DFT results

1T-hafnium diselenide / HSE06 / calculated band gap Eg: 1.16 eV; vs experiment: band gap = 1.13 eV (CdI2 type, indirect, optical absorption)
cubic ordered Hf0.5Zr0.5Fe2 [F-43m], +1% axial strain in the [001] direction / LDA / density of electronic states g(E) within roughly 0.2 eV on either side of the Fermi level: 1.396 states/eV per atom / spin polarization near the Fermi level: -20.22 % / largest local spin magnetic moment μ_spin: 1.193 μB
VPt2Al4 [R-3m], +3% uniaxial strain along [1-100], other dimensions held / r2SCAN (remark: not the ground state) / magnetic moment: 0.00 μ_B/atom
hexagonal NbTe (niobium monotelluride) [P6_3/mmc] / PET-OMAD-S (machine-learned potential) / arithmetic mean of the Voigt and Reuss shear moduli: 65.55 GPa / Young's modulus (Voigt–Reuss–Hill average): 167.2 GPa / elastic modulus C11: 162.3 GPa / elastic modulus C12: 75.85 GPa / elastic modulus C13: 117.4 GPa / elastic modulus C33: 215.4 GPa